First-principles data

* Ca4Al2Si2O11 (C2): DFT-r2SCAN E_b (hydrogenic donor) 48.5 meV, donor Bohr radius 9.7 angstrom, effective static dielectric constant seen by a point charge 15.4
* MgO (Fm-3m), no spin: DFT-r2SCAN ρ 3.60 g cm⁻³, E_coh 5.25 eV/atom [experiment: MgO (Fm-3m): cohesive energy 5.225 eV per atom; MgO (periclase, Fm-3m): density 3.6 g/cm³ (specific gravity)]
* Mg2FeF6(1 1 0) surface (P42/mnm): r2SCAN+U ionisation energy 5.65 eV
* CaV2O6(1 1 0) surface (C2/m): DFT-r2SCAN surface energy σ 0.58 J/m²
* Cu2MgSiSe4 (Pmn21): r2SCAN+rVV10 ρ 4.74 g cm⁻³, energy relative to the most stable decomposition products 22 meV atom⁻¹, E_coh 3.84 eV/atom [experiment: density 4.676 g/cm³ (orthorhombic, single crystal, calculated from X-ray cell)]
* Tl7AlSb8 (F-43m): r2SCAN+rVV10 bulk elastic modulus 40 GPa
* Y2Zn3 (Immm): DFT-r2SCAN volume per atom 21.1 Å³/atom
* Y8Ir8Si4N (P-1), spin-paired calculation: DFT-r2SCAN ΔH_f -0.99 eV/atom
* pyrochlore Bi2Sn2O7 (Fd-3m): r2SCAN+rVV10 ΔH_f -1.69 eV/atom
* Sr2Bi2Se5 (P-3m1), interstitial Li: the study of a defect (r2SCAN+rVV10, against HSE06's band edges) ΔH_f of the defect at E_F = E_VBM + E_g/2 in its most favorable growth limit 0.01 eV, interstitial formation energy at mid-gap (elemental reference) -1.81 eV
* PbCu16Cd7Si8Se24S8 (Cm): r2SCANh calculated band gap in the presence of spin-orbit coupling 1.65 eV, ρ 5.25 g cm⁻³, energy relative to the most stable decomposition products 15 meV atom⁻¹
* Ba8Zr7WO24 (Pm-3m): r2SCAN0 ΔH_f -3.51 eV/atom